Task: estimate the r2SCAN+U result for potassium permanganate (KMnO₄) (Pnma, #62).
Answer: magnetic moment per atom 0.0 μ_B/atom

Task: estimate the r2SCAN result for In₄Mo₃Pd₂₅ (P4mm, #99).
Answer: largest atomic magnetic moment 0.94 Bohr magnetons, saturation magnetic polarisation Js 0.00 T, absolute value of the spin polarization at EF 0.00 % and FM stabilisation energy against the most favourable competing order -8 meV per magnetic atom